Simulation summary

[HSE06//r²SCAN+rVV10] (100) surface of Si0.5Ge0.5, reconstructed p(2×2) with buckled dimers and initially bare, after adsorbing 3.3 O per square nanometre, removal of one surface atom as GeO(g), surface unit cell of 1.23 nm² (remark: not checked against measurements; a rebuilt layer, which a real surface needn't reach; an upper bound; one random arrangement of the alloy): removal energy (at the easiest site found, with any ligands taken from the surface) = 4.66 eV
[r²SCAN+rVV10] Si(100)-(2×1), with one Br on each dimer atom, after replacing 5.1 Br per nm² by F, removal of one surface atom as SiF4(g), 1.18 nm² cell (remark: not checked against measurements; an upper bound): removal energy (at the easiest site found, with any ligands taken from the surface) = 4.53 eV